First-principles data

Task: estimate the r2SCAN with spin–orbit coupling result for holes in the valence band of F<sub>3</sub>GaH<sub>3</sub>N (Aem2) (remark: The holes are so heavy that they may hop rather than move in bands, which the calculation assumes).
Answer: thermoelectric power at 900 K and a carrier density of 1e+18 cm⁻³ 893 μV K⁻¹, thermoelectric power at 900 K and a carrier density of 1e+19 cm⁻³ 695 μV K⁻¹, thermoelectric power at 900 K and a carrier density of 1e+20 cm⁻³ 496 μV K⁻¹ and thermoelectric power at 900 K and a carrier density of 1e+21 cm⁻³ 297 μV K⁻¹

Q: What does r2SCAN with spin–orbit coupling give for electrons in the conduction band of F<sub>5</sub>TlZr (P2<sub>1</sub>/c)?
A: The thermoelectric power at 900 K and a carrier density of 1e+18 cm⁻³ is -738 μV K⁻¹, the thermoelectric power at 900 K and a carrier density of 1e+19 cm⁻³ is -540 μV K⁻¹, the thermoelectric power at 900 K and a carrier density of 1e+20 cm⁻³ is -342 μV K⁻¹ and the thermoelectric power at 900 K and a carrier density of 1e+21 cm⁻³ is -151 μV K⁻¹.

Task: estimate the HSE06 with spin–orbit coupling result for electrons in the conduction band of aluminum nitride (AlN) (R3m).
Answer: thermoelectric power at 900 K and a carrier density of 1e+18 cm⁻³ -631 μV K⁻¹, thermoelectric power at 900 K and a carrier density of 1e+19 cm⁻³ -433 μV K⁻¹, thermoelectric power at 900 K and a carrier density of 1e+20 cm⁻³ -240 μV K⁻¹ and thermoelectric power at 900 K and a carrier density of 1e+21 cm⁻³ -81 μV K⁻¹

Q: What does HSE06 with spin–orbit coupling give for electrons in Cu2ZnSnSeS3 (P1)?
A: The thermoelectric power at 900 K and a carrier density of 1e+18 cm⁻³ is -430 μV K⁻¹, the thermoelectric power at 900 K and a carrier density of 1e+19 cm⁻³ is -244 μV K⁻¹ and the thermoelectric power at 900 K and a carrier density of 1e+20 cm⁻³ is -126 μV K⁻¹.

Task: estimate the r2SCAN with spin–orbit coupling result for holes in the valence band of Ag<sub>2</sub>BaCaP<sub>2</sub> (P-3m1) (remark: The undoped crystal's own electrons and holes change the coefficient by 10 μV/K or more up to 10¹⁹ per cm³ at 600 K and up to 10¹⁹ at 900 K, and the second set's often at heavier doping and lower temperature too. Those values hang on the gap, and on giving electrons and holes the same relaxation time. r2SCAN usually makes a gap too narrow. HSE06 gives these bands a gap of 0.56 eV).
Answer: thermoelectric power at 900 K and a carrier density of 1e+18 cm⁻³ 99 μV K⁻¹, thermoelectric power at 900 K and a carrier density of 1e+19 cm⁻³ 139 μV K⁻¹ and thermoelectric power at 900 K and a carrier density of 1e+20 cm⁻³ 150 μV K⁻¹

Task: estimate the HSE06 with spin–orbit coupling result for electrons in the conduction band of tantala (Ta<sub>2</sub>O<sub>5</sub>) (Pmma).
Answer: thermoelectric power at 900 K and a carrier density of 1e+18 cm⁻³ -629 μV K⁻¹, thermoelectric power at 900 K and a carrier density of 1e+19 cm⁻³ -432 μV K⁻¹, thermoelectric power at 900 K and a carrier density of 1e+20 cm⁻³ -244 μV K⁻¹ and thermoelectric power at 900 K and a carrier density of 1e+21 cm⁻³ -113 μV K⁻¹

Q: What does r2SCAN with spin–orbit coupling give for electrons in the conduction band of FPrS (P4/nmm)?
A: The thermoelectric power at 900 K and a carrier density of 1e+18 cm⁻³ is -533 μV K⁻¹, the thermoelectric power at 900 K and a carrier density of 1e+19 cm⁻³ is -336 μV K⁻¹ and the thermoelectric power at 900 K and a carrier density of 1e+20 cm⁻³ is -154 μV K⁻¹.

Q: What does r2SCAN with spin–orbit coupling give for electrons in Pb2(HF2)(PF6)F2 (P-1)?
A: The thermoelectric power at 900 K and a carrier density of 1e+18 cm⁻³ is -811 μV K⁻¹, the thermoelectric power at 900 K and a carrier density of 1e+19 cm⁻³ is -612 μV K⁻¹, the thermoelectric power at 900 K and a carrier density of 1e+20 cm⁻³ is -414 μV K⁻¹ and the thermoelectric power at 900 K and a carrier density of 1e+21 cm⁻³ is -214 μV K⁻¹.

Task: estimate the r2SCAN with spin–orbit coupling result for electrons in the conduction band of Br<sub>6</sub>Pb<sub>2</sub>Pd (P2<sub>1</sub>/c) (remark: The undoped crystal's own electrons and holes change the coefficient by 10 μV/K or more up to 10¹⁸ per cm³ at 900 K, and the second set's often at heavier doping and lower temperature too. Those values hang on the gap, and on giving electrons and holes the same relaxation time. r2SCAN usually makes a gap too narrow. HSE06 gives these bands a gap of 2.34 eV).
Answer: thermoelectric power at 900 K and a carrier density of 1e+18 cm⁻³ -612 μV K⁻¹, thermoelectric power at 900 K and a carrier density of 1e+19 cm⁻³ -550 μV K⁻¹, thermoelectric power at 900 K and a carrier density of 1e+20 cm⁻³ -352 μV K⁻¹ and thermoelectric power at 900 K and a carrier density of 1e+21 cm⁻³ -147 μV K⁻¹

Q: What does r2SCAN with spin–orbit coupling give for electrons in the conduction band of Ca<sub>4</sub>S<sub>3</sub>Se (P4/mmm)?
A: The thermoelectric power at 900 K and a carrier density of 1e+18 cm⁻³ is -644 μV K⁻¹, the thermoelectric power at 900 K and a carrier density of 1e+19 cm⁻³ is -446 μV K⁻¹, the thermoelectric power at 900 K and a carrier density of 1e+20 cm⁻³ is -253 μV K⁻¹ and the thermoelectric power at 900 K and a carrier density of 1e+21 cm⁻³ is -94 μV K⁻¹.

Task: estimate the r2SCAN with spin–orbit coupling result for holes in MgZn2F6 (P42/mnm).
Answer: thermoelectric power at 900 K and a carrier density of 1e+18 cm⁻³ 870 μV K⁻¹, thermoelectric power at 900 K and a carrier density of 1e+19 cm⁻³ 672 μV K⁻¹, thermoelectric power at 900 K and a carrier density of 1e+20 cm⁻³ 474 μV K⁻¹ and thermoelectric power at 900 K and a carrier density of 1e+21 cm⁻³ 275 μV K⁻¹

Task: estimate the r2SCAN with spin–orbit coupling result for holes in BaAlNbO5 (C2/c).
Answer: thermoelectric power at 900 K and a carrier density of 1e+18 cm⁻³ 824 μV K⁻¹, thermoelectric power at 900 K and a carrier density of 1e+19 cm⁻³ 626 μV K⁻¹, thermoelectric power at 900 K and a carrier density of 1e+20 cm⁻³ 427 μV K⁻¹ and thermoelectric power at 900 K and a carrier density of 1e+21 cm⁻³ 230 μV K⁻¹